[r2SCAN meta-GGA] Zr2PdAu3Al2 [P3m1]: formation energy per atom = -0.69 eV per atom
[vdW-DF2] YCuSTe [R-3m]: formation energy per atom = -1.26 eV per atom
[DFT (PBEsol)] ZrTiGe [I4/mmm]: formation energy per atom = -0.81 eV per atom
[revTPSS] Rb₂LiAlF₆ [No. 164] (remark: doubtful: it includes the strain energy of another functional's geometry): formation energy per atom = -3.18 eV per atom